Formula & Method & log10 rate constant (cm3 molecule-1 s-1, 100 °C, high-P limit) & log10 rate constant (cm3 molecule-1 s-1, 200 °C, high-P limit) & log10 rate constant (cm3 molecule-1 s-1, 300 °C, high-P limit) & log10 rate constant (cm3 molecule-1 s-1, 400 °C, high-P limit) \\
\hline
the gas-phase abstraction SnCl2 + CH3 → SnCl + CH3Cl & transition-state theory with Eckart tunneling on PBE0-D3(BJ)//ωB97X-D3(BJ) & -20.1 & -18.5 & -17.4 & -16.7 \\